First-principles data

With r2SCAN meta-GGA, we obtain for a Zn atom (bonded to 4 O; 2.98 Å from the defect) at an O vacancy (charge 0; the missing O was bonded to 1 In, 1 Ga and 1 Zn; nearest metals Ga at 1.7 Å, Zn at 1.9 Å, In at 2.4 Å, Zn at 3.0 Å and Zn at 3.5 Å) in amorphous In-Ga-Zn oxide (In:Ga:Zn = 4:2:3) (remark: not checked against measurements; a learned potential made the glass; with the core hole its sign may differ) an initial-state ΔBE(Zn 1s) vs. the Zn mean in the defect-free film of 0.52 eV and an initial-state zinc 1s core-electron binding energy minus that of the same atom without the defect of 0.14 eV.